DFT results

## (101)-oriented α-cristobalite SiO$_2$ with a single-silanol surface concentration of 4.9 × 10¹⁴ cm⁻², Al atom (bonded to 3 F, and to O of the surface) of intact adsorbed AlF3, coverage 0.61 per nm²
r2SCAN ΔSCF on r2SCAN+rVV10 geometries results
remark: its lab check passed, but had no case like this; its calibration, in a metal, may not carry over
Al 2p3/2 core-level binding energy (CLBE, from the surface's pre-adsorption vacuum level, aligned to one measured peak): 81.19 eV

## a 5-layer stack of BN in Ab Bc Ab Ba Cb stacking, sites lettered from the bottom, anions in capitals
rev-vdW-DF2 results
remark: not checked against measurements
mean on-site electrostatic potential of layer 2 with respect to that of layer 1 (layers labeled from the bottom): 157.0 mV
mean on-site electrostatic potential of layer 3 with respect to that of layer 2 (layers labeled from the bottom): -130.9 mV
mean on-site electrostatic potential of layer 4 with respect to that of layer 3 (layers labeled from the bottom): -8.2 mV
mean on-site electrostatic potential of layer 5 with respect to that of layer 4 (layers labeled from the bottom): -161.0 mV

## M-phase (P21/c) HfO$_2$ (001) film with 6 layers of metal ions and vacuum on both sides, with 1 HCl taken up on each face per 26 Å² cell
r2SCAN+rVV10 results
remark: not checked against measurements
distance between cation planes 1 and 2, counting inward from the surface (average of top and bottom faces): 2.548 Å
distance between cation planes 2 and 3, counting inward from the surface (average of top and bottom faces): 2.581 Å
distance between cation planes 3 and 4, counting inward from the surface (average of top and bottom faces): 2.579 Å

## loss of one H atom from adsorbed CH$_3$NCH$_2$ to the Mo(110) surface, leaving CH$_3$NCH* and H*
harmonic transition-state theory on r2SCAN+rVV10//rev-vdW-DF2 results
remark: the same calculation in rev-vdW-DF2 missed its lab check on barriers
log10 k$_{fwd}$ (s⁻¹) at 200 °C: 10.7
log10 k$_{fwd}$ (s⁻¹) at 300 °C: 11.2
log10 k$_{fwd}$ (s⁻¹) at 400 °C: 11.5
log10 of the reverse rate constant in s⁻¹ at 300 °C, per site at unit coverages: 3.6
log10 of the probability of reaction per surface impingement from the gas at 300 °C: 0.0

## unimolecular decomposition of MoH$_2$Cl(g) to MoHCl(g) and H(g)
CCSD(T)//ωB97X-D3(BJ) results
remark: not checked against measurements
bond strength (BDE, 0 K): 2.45 eV

## amorphous InGaZnO4 of low density (4.75 g/cm³), O atom (bonded to 1 In, 1 Ga and 1 Zn; 3.67 Å from the defect) at interstitial H (charge -1; as a hydroxyl; nearest metals Ga at 2.4 Å, Zn at 2.6 Å, In at 2.8 Å, Zn at 3.3 Å and Zn at 3.4 Å)
HSE06 on r2SCAN geometries results
remark: such values missed their lab check; a learned potential made the glass; metals trap two of the electrons, and in HSE06 such forms are almost never as stable as charge +1; includes a lasting rearrangement of the glass
¹⁷O quadrupole coupling C_Q (eQV_zz/h): 4.91 MHz

## cobalt metal (Fm-3m), isolated [110] wire in vacuum, 0.46 nm in diameter,, 4 atoms per repeat
RPBE on rescaled PBEsol geometries results
N(E$_F$): 1.59 states/(eV atom)

## manganese at the coherent interface between copper (111) and bilayer hexagonal BN, most stable interstitial site, one solute atom per 0.66 nm², matched at 1:1 surface cells, rotated by 0°, BN strained by 0.7% and 0.7%
r2SCAN+rVV10 results
remark: not checked against measurements; an idealized interface, with no sites tried inside the BN
segregation energy relative to a substitutional site in bulk Cu (negative = favorable segregation): 1.43 eV

## zinc monoxide, In dopant on a Zn site (In$_{\mathrm{Zn}}$), charge +1, no free-carrier scattering, 1e20 defects/cm³
PBEsol (partly with r2SCAN force constants) + T-matrix and Boltzmann transport results
remark: the same calculation in r2SCAN missed its lab check on dopants that give free carriers; the defect's scattering is probably a little low
mean phonon-defect scattering rate τ⁻¹ at a frequency of 1.5 THz: 2.6 ns⁻¹
mean phonon-defect scattering rate τ⁻¹ at a frequency of 2 THz: 22 ns⁻¹
mean phonon-defect scattering rate τ⁻¹ at a frequency of 3 THz: 30 ns⁻¹
mean phonon-defect scattering rate τ⁻¹ at a frequency of 4 THz: 16 ns⁻¹

## isolated neutral Zr–Bi atom pair, lowest electronic state found, classical scattering by the repulsive part of the potential, by centre-of-mass energy
scalar-relativistic LDA results
remark: not checked against measurements
transport cross-section σ$_{tr}$ at E = 100 eV: 5.82 Å²
transport cross-section σ$_{tr}$ at E = 300 eV: 3.69 Å²
transport cross-section σ$_{tr}$ at E = 1000 eV: 2.09 Å²
transport cross-section σ$_{tr}$ at E = 3000 eV: 1.15 Å²

## Si–Si bond-breaking reaction of NH$_4$⁺/F⁻ with Si(SiH$_3$)$_2$(OH)-SiH$_3$, a cluster model for silicon, in water, 3 further explicit waters, etchant at 1 mol/L, its parts already together, associative path
ωB97M-V/C-PCM//B3LYP-D4 results
remark: this method missed its lab check; the change with temperature is unreliable
log10 of the pseudo-first-order Eyring rate constant per bond in s⁻¹ at 80 °C and 1 mol/L preassociated etchant: 2.1

## Si_Hf in a-HfO$_2$ between ruthenium electrodes with (0001) surfaces, 3.0 Å from the electrode's outer plane at interface 1, at a site bonded to 5 O + 3 Ru, 10.5×10¹³ per cm²
LAK results
remark: one site in one model; includes another atom's leaving its site; includes a wider rearrangement of the stack; far spins add noise; not checked against measurements
formation energy at the electrode Fermi level, referenced to Si and hcp Hf: 2.18 eV